{"compound": "LaNi7O12", "space_group": "Im-3", "system": "P = 3 GPa", "method": "BEEF-vdW", "DOS within ~0.4 eV of E_F [states/eV per atom]": 0.583, "degree of spin polarisation around E_F [%]": -25.49, "highest spin magnetic moment among all atomic sites [Bohr magnetons]": 0.563}
{"compound": "MnIn12", "space_group": "Im-3", "system": "P = 3 GPa", "method": "LDA (VWN)", "DOS within ~0.4 eV of E_F [states/eV per atom]": 0.521, "degree of spin polarisation around E_F [%]": -19.22, "highest spin magnetic moment among all atomic sites [Bohr magnetons]": 3.458}
{"compound": "Sc3MoN4", "space_group": "P2/c", "method": "DFT (LDA)", "DOS within ~0.4 eV of E_F [states/eV per atom]": 0.207}
{"compound": "V4GaS8", "space_group": "F-43m", "method": "DFT (r2SCAN)", "DOS within ~0.4 eV of E_F [states/eV per atom]": 0.655}